Calculated properties

## La2Pd6GeB in No. 166
r²SCAN results
interband ε_2 at 0.5 eV: 45
interband ε_2 at 0.75 eV: 29
interband ε_2 at 1 eV: 34
interband ε_2 at 1.25 eV: 24
interband ε_2 at 1.5 eV: 17
interband ε_2 at 2 eV: 17

## Ca2MgSn in No. 123
r²SCAN results
Drude plasma frequency: 3.82 eV
Fermi velocity v_F (rms): 7.31 ×10⁵ m/s
ρλ: 26.5 ×10⁻¹⁶ Ω m²
minimum plasma frequency: 2.83 eV
largest principal value of ω_p: 5.27 eV
best-axis ρλ: 13.1 ×10⁻¹⁶ Ω m²

## Y2Au4Zn3Al in No. 115
r²SCAN results
per-atom electron population of the occupied Y(4d) states: 2.2
Y 4d-band center vs. E_F (occupied states): -2.36 eV
per-atom electron population of the occupied Au(5d) states: 9.7
Au 5d-band center vs. E_F (occupied states): -5.12 eV
per-atom electron population of the occupied Zn(3d) states: 10
Zn 3d-band center vs. E_F (occupied states): -7.53 eV

## Y5Al2Sb in No. 140
r²SCAN results
bulk elastic modulus: 58 GPa

## C7H15N3O5 in No. 4
r²SCAN+rVV10 results
density of states effective mass for electrons: 7.7 m_0
CB effective density of states at room temperature: 5.3e+20 cm⁻³
gap to the next-higher conduction band: 0.00 eV
effective mass of a hole (m*_h): 29 m_0
DOS effective mass m*_DOS (holes): 12 m_0
N_v at room temperature: 1e+21 cm⁻³

## Zr2Pt3Zn in P4mm
r²SCAN results
DOS at E_F with SOC: 0.36 per eV per atom
cohesive energy including spin-orbit coupling: 5.67 eV per atom

## NH4PdCl3 in No. 115
r²SCAN results
cell volume per atom: 13.5 A^3/atom

## Mg3IrSi3 in No. 12
r²SCAN results
⟨q_Bader⟩(Mg): 1.61 e
⟨q_Bader⟩(Ir): -2.60 e
⟨q_Bader⟩(Si): -0.74 e

## RhPtBi2 in Pm
r²SCAN results
C_abs/V of a small sphere in water (400–700 nm): 12 μm²/μm³
C_abs/V of a small sphere in water (700–1350 nm): 3.4 μm²/μm³

## Ca2NiRhGa in No. 44
r²SCAN results
formation enthalpy: -0.50 eV per atom

## Mg6MnN5 in No. 193
r²SCAN shifted to the HSE06 gap results
static index of refraction (electronic only): 2.25
ion-clamped dielectric constant: 5.06
optical constant n at 589 nm: 2.37
double refraction at long wavelengths: 0.042
birefringence value (Δn) at λ = 589 nm: 0.003
Abbe number (ν_d): 12

## VCo5Al4 in No. 123
r²SCAN results
bulk elastic modulus: 182 GPa